Calculated properties

BiAs3S2Te4 (space group R3m) was studied in PET-OMat-S+D3(BJ) (machine-learned potential), where its E_f equals -0.10 eV per atom. Within DFT (LDA), CrNb (space group Pm-3m) is found to have a V/N of 14.1 Å^3/atom. Within DFT-PBEsol, Ga3Al4N7 (space group R3m) is found to have a me* of 0.24 m0. Within DFT-r2SCAN, ordered CdS0.25Se0.75 (space group Pm) ((001) biaxial strain, ε = +0.8%) is found to have a minimum optical phonon frequency ω_min at the Γ point (imaginary modes negative) of 35.50 cm^-1. LiAgLuBiTe4 (space group P2/m) was studied in AM05, where its ΔE_mix vs. P2/m Li2LuBiTe4 and P2/m Ag2LuBiTe4 equals -14.28 meV/atom. ordered ZnSe0.8Te0.2 (space group I-4m2) (+2% equibiaxial strain in (100), other strain components zero) was studied in HSEsol, where its calculated lowest direct bandgap equals 1.758 eV, its elastic strain energy equals 8.547 meV/atom and its direction-averaged in-plane stress σip (positive for tension) equals 2.793 GPa. Within r²SCAN+D3(BJ), ZrP2O6F2 (space group P-3m1) (remark: doubtful) is found to have a c lattice constant of 5.807 Å. Within vdW-DF2, Nb6IrPt (space group Pm-3) (remark: doubtful: it includes the strain energy of another functional's geometry) is found to have a ΔE_mix vs. Pm-3n Nb3Pt and Pm-3n Nb3Ir of -0.148 meV/atom. Within r²SCAN+D3(BJ)-ATM, MAX-phase Ti2CGe is found to have a near-Fermi-level density of states (DOS, window half-width ≈ 0.2 eV) of 0.380 states/eV per atom. In4GaAsP4 (space group Imm2) was studied in PET-OMat-S (machine-learned potential), where its VRH shear modulus G equals 32.34 GPa, its aggregate Young's modulus Y (VRH) equals 81.98 GPa, its Poisson's ratio νH in the Hill approximation equals 0.267, its empirically predicted hardness HV equals 4.884 GPa, its aggregate compressional wave velocity VP equals 4.669 km/s and its vt (polycrystal) equals 2.631 km/s. YCuSi (space group P4/nmm) was studied in PET-OMat-S (machine-learned potential), where its VRH shear modulus G equals 55.11 GPa, its aggregate Young's modulus Y (VRH) equals 137.2 GPa, its second-order elastic constant C11 equals 160.8 GPa, its second-order elastic constant C12 equals 37.77 GPa, its second-order elastic constant C13 equals 65.65 GPa and its second-order elastic constant C33 equals 146.1 GPa. TaTiSi (space group P-62m) was studied in HISS, where its near-Fermi-level density of states (DOS, window half-width ≈ 0.2 eV) equals 0.369 states/eV per atom. Within revTPSS, KNbO3 (space group Amm2) (+2.4% biaxial strain in the (001) plane, other dimensions held) is found to have an elastic strain energy of 14.61 meV/atom and a direction-averaged in-plane stress σip (positive for tension) of 7.544 GPa. Within LAK, CoPtSi4 (space group P4/mmm) (external pressure of 9 GPa) is found to have a V/N of 13.6 Å^3/atom. ordered In0.25Ga0.25Al0.5Sb (space group P-4m2) was studied in PBEsol+D3, where its calculated lowest direct bandgap equals 0.624 eV. Within DFT-PBEsol, Pb2AlNbO6 (space group Fm-3m) is found to have a me* of 0.56 m0. KNa2P (space group R3m) was studied in SCAN (remark: doubtful: it includes the strain energy of another functional's geometry), where its E_f equals -0.38 eV per atom. NbW3 (space group P4/mmm) was studied in DFT-HSE06 (remark: without LO-TO splitting), where its highest phonon wavenumber at q = 0 (without LO–TO splitting) equals 268 cm^-1. ordered Rb2S0.5Se0.5 (space group P4/mmm) ((001) biaxial strain, ε = +0.5%) was studied in DFT-HSE06, where its V/N equals 41.8 Å^3/atom. NaSrP (space group R-3m) was studied in PET-OMat-S (machine-learned potential), where its E_f equals -0.77 eV per atom. ordered Zn0.5Hg0.5Se0.75Te0.25 (space group P3m1) was studied in DFT-HSE06, where its me* equals 0.06 m0. Within DFT (LDA), Ba2SeH2 (space group I4/mmm) is found to have a V/N of 22.8 Å^3/atom. Within DFT-HSE06, ordered WNbGe0.5Si3.5 (space group P4mm) is found to have a near-Fermi-level density of states (DOS, window half-width ≈ 0.4 eV) of 0.200 states/eV per atom. V3Mo3Sn2 (space group R32) was studied in TM, where its E_f equals -0.21 eV per atom. HfNb2Mo3 (space group Amm2) (in the unit cell of TiNb2Mo3) was studied in HSE12s, where its near-Fermi-level density of states (DOS, window half-width ≈ 0.2 eV) equals 0.756 states/eV per atom. Within DFT-r2SCAN, α-Ti (space group P63/mmc) (+1.2% biaxial strain in the (10-10) plane) is found to have a calculated bandgap of 0.00 eV. In experiments on unstrained Ti (P63/mmc), the band gap is 0 eV (a metal, no gap). Sb3Se2 (space group R-3m) ((0001) biaxial strain, ε = -2.4%) was studied in DFT-r2SCAN, where its a-axis lattice constant equals 4.003 Å, its c lattice constant equals 30.29 Å, its crystallographic density Dx equals 6.200 g/cm³, its avg. NN distance rNN equals 2.849 Å, its shortest Se nearest-neighbour distance equals 2.852 Å and its maximum first-shell Se–neighbour separation r_max equals 3.441 Å. Within MS-PBEl, Ti3WAl2 (space group P-3m1) is found to have a calculated bandgap of 0.00 eV. Within DFT (LDA), HfCu2Zn (space group P4/mmm) (on the lattice of HfIr2Zn) is found to have a calculated bandgap of 0.00 eV. Within PET-OMat-S (machine-learned potential), RuCoAl (space group Cmcm) (+1.6% equibiaxial strain in (001), other strain components zero) (remark: without LO-TO splitting) is found to have a highest phonon wavenumber at q = 0 (without LO–TO splitting) of 386 cm^-1. Within DFT-PBEsol, CsCuAlF6 (space group C2) is found to have a bulk modulus B of 37 GPa. Within DFT-PBEsol, HfSn3S7Se (space group R3m) is found to have a minimum optical phonon frequency ω_min at the Γ point (imaginary modes negative) of 32.13 cm^-1.